According to PBE+D3(BJ), tungsten sulfoselenide (WSeS) [P-3m1, no. 164] ((2,2) superlattice) has a volume of 19 Å³/atom. According to PET-OMat-S (machine-learned potential), Hg2MgZnS4 [P3m1, no. 156] ((2,2) superlattice) has a volume of 24 Å³/atom. According to SevenNet-0 (machine-learned potential), Sc2AlGaN4 [P2/m, no. 10] ((2,2) superlattice) has a volume of 10 Å³/atom. At the MACE-MPA-0 (machine-learned potential) level, TaNb3N4 [Pmm2] shows a volume of 11 Å³/atom. According to PET-MAD-S 1.6+D3(BJ) (machine-learned potential), Cs2MgCdBr6 [P-6m2, no. 187] ((2,2) superlattice) has a volume of 33 Å³/atom. At the MACE-MPA-0 (machine-learned potential) level, WMoCo3Ni3 [P3m1, no. 156] ((2,2) superlattice) shows a volume of 12 Å³/atom. According to MACE-MPA-0+D3(BJ) (machine-learned potential), SnSiO4 [Pmn21] has a volume of 10 Å³/atom. According to PBE, LuSbN2F2 [P-4m2] has a volume of 13 Å³/atom. At the rVV10 level, TaNbMo2S8 [Pm, no. 6] ((2,2) superlattice) shows a volume of 19 Å³/atom. At the PBEsol level, Cd4S2TeSe [Pm, no. 6] ((1,1) superlattice) shows a volume of 28 Å³/atom. According to PBE, PbSnSSe [R3m, no. 160] has a volume of 27 Å³/atom. According to PET-MAD-S 1.6 (machine-learned potential), InGaAl2P4 [P-4m2, no. 115] ((1,1) superlattice) has a volume of 22 Å³/atom.